formula, symmetry, case, theory, remark, result
Sc4PS4, I4/m, "(1 1 0) surface plane, 5.8 Å film", HSE06, -, density of states within about 0.2 eV of the Fermi energy 0.412 states/eV per atom
dititanium carbide, Pnma, -, r2SCAN+D3(BJ)-ATM, -, computed band-gap energy 0.0 eV
Bi6AuPt, C2/m, -, optB88-vdW, -, density of states within about 0.4 eV of the Fermi energy 0.485 states/eV per atom
BiCuCa, Pnma, "(0 1 0) surface plane, 11.5 Å film", PBEsol+D3(BJ), doubtful: it includes the strain energy of another functional's geometry, surface energy 1.3 J/m2